DFT results

Within DFT-r2SCAN, a neutral Ni vacancy (V_Ni) (site 1 of 2) in ZnNi6Mn [P4/mmm] (32-atom cell, from the pure elements) is found to have a formation energy E_f of 1.67 eV. Within DFT-r2SCAN, the (001) facet of Pd5V2 [C2/c] (10.4 Å film) (remark: doubtful) is found to have a WF of 4.34 eV. The (11-20) surface of CdZn2S2Te [P3m1] (8.1 Å film) was studied in HISS, where its calculated smallest direct gap equals 2.801 eV. Mo2MgSi2 [P4/mbm] was studied in DFT-PBEsol (remark: without LO-TO splitting), where its highest-frequency Γ mode without LO–TO splitting equals 518 cm^-1. Within DFT (LDA), the (10-10) facet of Co5Fe [P-62m] (14.8 Å film) is found to have a WF of 4.28 eV. Cr4Fe8AlGa3 [P-43m] was studied in optPBE-vdW (remark: doubtful), where its DOS near E_F (about ±0.4 eV) equals 0.903 states/eV per atom, its DOS spin polarization near E_F equals -16.13 % and its largest local spin magnetic moment μ_spin equals 2.403 μB. Within DFT-PBEsol, Cu3Nb4 [Cmmm] is found to have a DOS near E_F (about ±0.4 eV) of 0.882 states/eV per atom. Ca6S2OCl6 [P-31m] was studied in rVV10, where its formation energy per atom equals -2.57 eV/atom. SnAg2BeS4 [I-42m] was studied in TASK, where its calculated maximum bandgap in the neighbourhood of the Fermi energy equals 1.268 eV and its calculated gap between the highest occupied and lowest unoccupied levels equals 1.268 eV. Within TASK, the (001) surface of CrAsTe [P213] (12.5 Å film) is found to have a magnetic moment of 1.00 Bohr magnetons per atom. Within DFT-r2SCAN, the (100) facet of Al2CaTe4 [I422] (12.0 Å film) is found to have a CBM depth below vacuum of 3.79 eV. Within DFT-HSE06, Zn5HgCd2S8 [P1] is found to have a calculated maximum bandgap in the neighbourhood of the Fermi energy of 2.406 eV and a calculated gap between the highest occupied and lowest unoccupied levels of 2.406 eV. Within rev-vdW-DF2, a Zn substitutional on Pt (Zn_Pt) in Pt4BaGe12 [Im-3] (1 in 8) (remark: doubtful) is found to have a substitution energy E_sub of 1.50 eV. A neutral Al-on-Sb antisite in Al8P3As4Sb [Pm] (64-atom cell, from the pure elements) was studied in DFT-HSE06, where its formation energy E_f equals 2.28 eV. The (100) facet of Hg2CdSTe2 [Imm2] (11.2 Å film) was studied in DFT (LDA), where its calculated E_gap equals 0.34 eV. Within DFT-HSE06, Cs2UBr6 [Fm-3m] (remark: doubtful: it includes the strain energy of another functional's geometry) is found to have a formation energy per atom of -1.86 eV/atom.